First-principles data

rev-vdW-DF2 gives RuH(PF$_2$)$_2$/Ru(0001) (remark: some starts fell apart, so it may be short-lived) a minimum Ru-Ru bond length between adsorbate and surface of 2.53 Å, a shortest P-Ru distance (adsorbate P, surface Ru) of 2.28 Å, a shortest H-Ru distance (adsorbate H, surface Ru) of 1.77 Å, a max. Ru-P bond length (adsorbate) of 2.30 Å, a max. F-P bond length (adsorbate) of 1.62 Å and a r(Ru–H) within the adsorbate of 1.93 Å. r2SCAN+rVV10 predicts that a slab model of the monoclinic HfO$_2$ (001) surface (P21/c, free-standing, 6 cation layers) (clean surface) (remark: not checked against measurements) has a mean cation–anion bond length in cation layer 1 (numbered from the surface, average of the two faces) of 2.054 Å, a mean cation–anion bond length in cation layer 2 (numbered from the surface, average of the two faces) of 2.114 Å and a mean cation–anion bond length in cation layer 3 (numbered from the surface, average of the two faces) of 2.121 Å. transition-state theory on HSE06-D3(BJ)//r2SCAN+rVV10 predicts that the reaction MoOF3* + H2 → MoHF3(OH)* on amorphous Si3N4 with 4.3 NH2 and 4.3 NH per nm², carrying the product of N-H* + MoOF4 → N-MoOF3* + HF (1.16 nm² cell, gas at 10 Pa) (remark: not checked against measurements; its edge-sharing tetrahedra may be unusually reactive; one patch of a glass that a learned potential made; the slab has a lower form; with estimated vibrations) has a log k (base 10, k in s⁻¹) for the surface reaction from the adsorbed state at 250 °C of -11.0. rev-vdW-DF2//r2SCAN+rVV10 predicts that the etch step (*O)(*Si)(*SiH)SiH + H(g) → (*O)(*Si)SiH2 + *SiH• (H• breaking the Si-Si dimer bond; O inserted in one of its back bonds) on H-terminated Si(100)-(2×1), one H per dimer atom (cell area 1.18 nm²) (remark: not checked against measurements) has a reaction energy relative to the separated reactants of -1.47 eV. r2SCAN+rVV10 predicts that the reaction [C6H6N]* + Ru(tmm)(CO)3 → [C6H6N]Ru(tmm)(CO)2* + CO (Ru(tmm)(CO)3 = tricarbonyl(trimethylenemethane)ruthenium) at a full inhibitor layer of aniline (bound by aniline + OH* → C6H6N* + H2O; 3.9 per nm²) on amorphous Ta2O5 with 4.7 OH per nm² (1.27 nm² cell) (remark: not checked against measurements; one patch of a glass that a learned potential made; the slab has a lower form) has an energy of the transition state with respect to the separated reactants of 1.91 eV, an activation energy from the adsorbed state of 2.47 eV, an energy of the adsorbed products relative to the separated reactants of 1.91 eV and a reaction energy from the separated reactants to the separated products of 1.92 eV. r2SCAN+rVV10 predicts that the reaction AcOH → OAc* + H* (by O-H scission; AcOH = acetic acid) on OH-terminated amorphous Al$_2$O$_3$ (7.2 OH nm⁻²) (supercell area of 1.11 nm²) (remark: one patch of a glass that a learned potential made; the slab has a lower form) has a q$_B$(reacting Al, TS) from Bader charge analysis of 2.60 e and a q$_B$(reacting H, TS) from Bader charge analysis of 0.63 e. r2SCAN predicts that an In atom (bonded to 5 O; to 6 O without the defect; 2.20 Å from the defect) at an O vacancy (charge 0; the missing O was bonded to 2 In, 1 Ga and 1 Zn; nearest metals Ga at 1.7 Å, In at 2.0 Å, In at 2.2 Å, Zn at 2.2 Å and Zn at 3.1 Å) in amorphous In-Ga-Zn oxide (In:Ga:Zn = 2:1:1) (remark: not checked against measurements; a learned potential made the glass; it may ionize in a larger cell; with the core hole its sign may differ) has an In 1s XPS binding energy shift (initial-state approximation) referenced to the mean of all In sites in the defect-free film of 0.71 eV and an In 1s binding energy shift in the initial-state approximation, relative to the same atom without the defect of 0.43 eV. r2SCAN-D4/SMD//B3LYP-D4 with no outer waters predicts that the aqueous conversion of [CoCl(OH)(H2O)3] (trigonal bipyramidal, quartet) to [CoCl(OH)(H2O)2] (tetrahedral, quartet) (water in the balanced reaction taken as liquid) (remark: not checked against measurements) has a change in standard Gibbs free energy at 25 °C of 0.8 kJ/mol. CCSD(T)//ωB97X-D3(BJ) gives gaseous IF (name: iodine monofluoride) (remark: not checked against measurements) a vertical IP of 10.42 eV, an adiabatic ionisation potential (AIP) of 10.39 eV, an electron affinity at the fixed neutral geometry of 1.14 eV, an adiabatic electron affinity (AEA) of 1.99 eV and a VDE (anion) of 2.95 eV. ωB97M-V//ωB97X-D3(BJ) predicts that the gas-phase ion-pair formation e⁻ + SnCl(OMe) → Sn(OMe)⁺ + Cl⁻ + e⁻ (remark: not checked against measurements) has a thermochemical threshold at 0 K of 7.01 eV. LAK on r2SCAN geometries predicts that an O atom (bonded to 1 In and 2 Ga; 3.91 Å from the defect) at an O vacancy holding one H (charge -1; as H on metal; the missing O was bonded to 1 In and 3 Zn; nearest metals Zn at 1.7 Å, In at 2.0 Å, Zn at 2.3 Å, Zn at 3.1 Å and Zn at 3.2 Å) in reduced-density amorphous InGaZnO$_4$ (ρ = 4.75 g cm⁻³) (remark: such values missed their lab check; a learned potential made the glass; it may ionize in a larger cell; metals trap two of the electrons, and in HSE06 such forms are almost never as stable as charge +1) has a C_Q (e²qQ/h) of ¹⁷O of 4.53 MHz. ωB97M-V/SMD//B3LYP-D4 predicts that Si–N bond cleavage by H2O, aided by H$_2$PO$_4$⁻(aq), in the Si(NHSiH$_3$)$_2$F-NHSiH$_3$ cluster model of silicon nitride (3 additional explicit water molecules, 1 M etchant, associative pathway, not the lowest path found) (remark: this method missed its lab check; ωB97M-V's Si-N barriers are far below those from measured etch rates) has a Gibbs energy of activation at 25 °C taken as the largest increase from the reactants or any preceding minimum of 52.0 kJ/mol. HSE06 predicts that a F–F defect pair (F$_{\mathrm{O}}$–F$_{\mathrm{O}}$) in low quartz (silica) (charge +1, spin 1/2, about C1 symmetry, nucleus: O with 2 Si at 1.60 to 1.63 Å, 1.6 Å from the atom with the most spin) (remark: this charge is never the stable one) has a ¹⁷O A$_{iso}$ of -48.1 MHz, a uniaxial hyperfine constant b of the oxygen-17 nucleus (A∥ = a + 2b) of -4.98 MHz, a ¹⁷O quadrupole coupling constant of -5.87 MHz, an EFG asymmetry parameter η of 0.16, a Voronoi spin population of the atom of 0.032 electrons and a PAW-sphere s spin population of the atom of 0.005 electrons. LAK predicts that AlLu$_2$Si$_2$ (Immm) (r2SCAN-optimized geometry with lattice parameters a < b < c) has a ρ₀λ product along a (constant mean free path approximation) of 18.2 ×10⁻¹⁶ Ω m², a ρ₀λ product along b (constant mean free path approximation) of 9.37 ×10⁻¹⁶ Ω m², a ρ₀λ product along c (constant mean free path approximation) of 25.8 ×10⁻¹⁶ Ω m² and a ρ×λ figure of merit (constant mean free path, from the isotropic average of the conductivity tensor) of 15.0 ×10⁻¹⁶ Ω m². PBEsol (partly with r2SCAN force constants) + T-matrix and Boltzmann transport predicts that substitutional Pt on the In site (Pt$_{\mathrm{In}}$) in cubic indium oxide (+1 charge state on the S$_6$ indium site, excluding phonon scattering by free carriers) (remark: the same calculation in r2SCAN missed its lab check on dopants that give free carriers; the defect's scattering is probably a little low) has a defect concentration for a 10% reduction in lattice thermal conductivity at 300 K of 1.7e+20 cm^-3. PBEsol + Landauer transport predicts that the Σ5 (310)[001] symmetric tilt GB in CsCl-type RuAl with Ti on Ru sites (3.55 at/nm² of solute) (remark: the same calculation in r2SCAN missed its lab check on pure metals' clean boundaries; may not be converged) has a ΔRA relative to the clean boundary of 0.33 fΩ m², a resistance-area product of 2.58 fΩ m², a mean reflection coefficient for electrons of 77.2 % and a specific Landauer conductance (per unit area) of 0.2994 ×10¹⁵ S/m².